First-principles data

Task: estimate the RPBE result for the (1 1 0) face of CoNiGa2 [Fm-3m, cubic].
Answer: energy of hydrogen adsorption with the revised Perdew–Burke–Ernzerhof (RPBE) functional -0.10 eV, CH3 adsorption energy (RPBE) 1.18 eV and ΔE(*H) − ΔE(*CH3) (GGA-RPBE) -1.28 eV

Task: estimate the RPBE result for the (0001) face of Ni2GaAl [P-6m2, hexagonal].
Answer: energy of hydrogen adsorption with the revised Perdew–Burke–Ernzerhof (RPBE) functional -0.57 eV, CH3 adsorption energy (RPBE) 0.31 eV and ΔE(*H) − ΔE(*CH3) (GGA-RPBE) -0.89 eV

Task: estimate the RPBE result for the (0 0 1) face of Cu4Pt5IrTe11I4 [C2/m, monoclinic] (slab: large).
Answer: energy of hydrogen adsorption with the revised Perdew–Burke–Ernzerhof (RPBE) functional -0.02 eV, energy of sulfur adsorption with the revised Perdew–Burke–Ernzerhof (RPBE) functional -0.58 eV and DFT-RPBE ΔΔE_ads(H − S) 0.55 eV

Task: estimate the RPBE result for the (110) surface of NbGaGe [Fdd2].
Answer: energy of hydrogen adsorption with the revised Perdew–Burke–Ernzerhof (RPBE) functional -0.30 eV